| Formula | Symmetry | Case | Method | Remark | Thermoelectric power (TEP) at room temperature with doping of 1e+18 per cubic centimetre [μV/K] | Thermoelectric power (TEP) at room temperature with doping of 1e+19 per cubic centimetre [μV/K] | Thermoelectric power (TEP) at room temperature with doping of 1e+20 per cubic centimetre [μV/K] | Thermoelectric power (TEP) at room temperature with doping of 1e+21 per cubic centimetre [μV/K] |
|---|---|---|---|---|---|---|---|---|
| CdI2-type silicon disulfide | - | holes | HSE06 with spin–orbit coupling | - | 668 | 470 | 276 | 103 |
| ordered Mg₀.₅Zn₀.₅O | #166 | holes | HSE06 with spin–orbit coupling | - | 691 | 494 | 302 | 164 |
| K₃ReO₂(CN)₄ | #2 | holes | HSE06 with spin–orbit coupling | The holes are so heavy that they may hop rather than move in bands, which the calculation assumes | 770 | 572 | 373 | 167 |
| rhombohedral LaOF | R-3m | electrons | r2SCAN with spin–orbit coupling | - | -678 | -479 | -281 | -91 |